elementary step AlCl₃* → AlCl₂* + Cl* on the Al termination of Al₃Ti(110) at 15.0 nm⁻² F precoverage, 1.4 nm² cell by rev-vdW-DF2 (remark: this method missed its lab check on clean surfaces' barriers; the saddle has no imaginary mode on a rigid slab; the surface itself rearranges; counts from the reactant's rearranged layer; may include a further rebuilding of the surface; it binds differently on the clean surface) → energy of the transition state less that on the clean surface, both relative to the gas 1.35 eV
interstitial boron (B) at the metastable coincident interface between Ta-terminated WC-type TaN(0001) and Al-terminated θ-CuAl$_{2}$(001), Γ = 1/1.08 atoms/nm², 3:15 interface supercell, twisted by 15°, TaN lattice strained 0.1% and -3.7% by r²SCAN (remark: this method missed its lab check; an idealized interface, with no sites tried inside the TaN; the clean interface may be only metastable; the fracture surfaces are metastable; the host has moments that may be an artifact; the conductor would break within itself first) → Rice-Wang change in the work of separation per solute atom (negative if embrittling) (solute on the CuAl2 fracture surface) 0.62 eV, change in the work of separation per area (solute on the CuAl2 fracture surface) 0.09 J/m²
GaAs, pair made of a vacancy on the arsenic sublattice and an interstitial hydrogen atom, magnetic moment 0 μB in charge state 0 and 1 μB in charge state -1, metastable configuration in charge states 0 and -1 by DD-r²SCAN (remark: one charge is never the lowest (negative U); such barriers missed their lab check, and real ones can be far lower) → classical capture barrier from the configuration-coordinate curves (electron capture at charge 0) 0.05 eV
amorphous HfO$_{2}$ film on amorphous Al$_{2}$O$_{3}$, Hf atom (bonded to 7 O at 1.99 to 2.50 Å; 2.9 Å from the defect's centre; 1.0 Å into the amorphous HfO2 from the interface) at interstitial H (charge +1; 0.6 Å into the amorphous HfO2 from the interface) in a stack by PBEsol ΔSCF on HSE06 geometries (remark: atoms' shifts narrowly missed their lab check; one small model of the interface; includes a wider rearrangement of the stack; the frozen core made Hf's shifts 21% too large in test molecules) → core-level Hf 4f binding-energy shift (relative to the mean line inside the amorphous HfO2 without the defect) 0.59 eV, initial-state part of the Hf 4f shift (relative to the mean line inside the amorphous HfO2 without the defect) 0.52 eV, final-state (screening) part of the Hf 4f shift (relative to the mean line inside the amorphous HfO2 without the defect) 0.07 eV
GaN, pair made of cadmium substituting for gallium and a vacancy on the gallium sublattice, spin magnetic moments of 0 and 1 μB in charge states 0 and -1, respectively, metastable in charge state -1 by HISS + one-dimensional multiphonon theory with HSE06 coupling (remark: the same atoms are lower as another defect; a lower electronic state was found; depends on where the coupling is taken; such values missed their lab check badly, and real capture can be far faster) → direct multiphonon capture cross-section at 300 K (electron capture at charge 0) 1.9e-17 cm²
Si dangling bond (two Si and one O back bonds) near the interface of La-doped HfO$_{2}$/SiO$_{2}$/Si(001), 0.4 Å into the Si from interface 4, the lower (001) face of Si against SiO2, total charge 0, reaction: Si• + H2 → Si-H + H by HSE06 (remark: one path at one site in one model; this method missed its lab check) → reaction energy from separated reactants to separated products 0.88 eV
H loss from cyclo[CCH$_{2}$CH$_{2}$CHCCH$_{2}$CHCH]* to the surface, giving cyclo[CCH$_{2}$CHCHCCH$_{2}$CHCH]* + H*, on Rh(100) by optB88-vdW//rev-vdW-DF2 (remark: the same calculation in rev-vdW-DF2 missed its lab check) → activation barrier from the adsorbed reactant 0.45 eV
clean Pd(111), C atom (bonded to 3 H and O) of intact adsorbed MeOH, adsorbed at an areal density of 0.95/nm² by PBEsol ΔSCF on r²SCAN+rVV10 geometries (remark: not checked against measurements) → core-level C 1s binding-energy shift (relative to C bonded to 3 H and O in gaseous MeOH, after adding the adsorbate-free surface's work function) -1.38 eV
Sn_In near the a-HfO$_{2}$/a-In$_{3}$GaZn$_{2}$O$_{8}$ interface, 1.8 Å from interface 2 in a-In$_{3}$GaZn$_{2}$O$_{8}$, coordinated by 6 O by r²SCAN (remark: one site in one model; shallow levels aren't counted) → stable charge across the gap of amorphous In3GaZn2O8 1 e
4H-SiC, pair made of phosphorus substituting for carbon and the carbon self-interstitial, cubic-like C lattice site (k), N↑ − N↓ = 1 at charge +2 and 0 at charge +1 (moments in μB), local-minimum but not lowest-energy structure at charge +1 by r²SCAN (remark: the pair isn't bound at some charges; this method missed its lab check) → transition level above valence band (+2/+1) 0.87 eV, transition level below conduction band (+2/+1) 1.74 eV
near-interfacial H_i defect in an a-La$_{2}$O$_{3}$/a-SiO$_{2}$ stack, amorphous La$_{2}$O$_{3}$ layer, 1.8 Å away from interface 2, bonded to 1 oxygen when the charge is +1 and to 3 lanthanum when it is -1 by HSE06 (remark: one site in one model; a metastable level; the H stays a proton, with its electrons on the stack's own atoms; not converged with the cell's size; this method missed its lab check; includes rebonding) → vertical level above valence band of amorphous La2O3 (charge -1 to 0) -0.23 eV, relaxation energy after the vertical transition (charge -1 to 0) 2.04 eV, mass-weighted displacement ΔQ between the charge states (0/-1) 23.2 amu^½ Å
wurtzite GaN co-doped with Li (4.17% of cation sites) and Ta (4.17% of cation sites), unstressed single-domain crystal, disorder represented by a single Ga$_{44}$Li$_{2}$Ta$_{2}$N$_{48}$ quasirandom cell by PBEsol (remark: the same calculation in r2SCAN+rVV10 missed its lab check) → piezoelectric constant d33 3.4 pm/V, piezoelectric constant d31 -1.6 pm/V, piezoelectric constant d15 -3.2 pm/V, piezoelectric constant d33,f of a clamped film (along c) 2.47 pm/V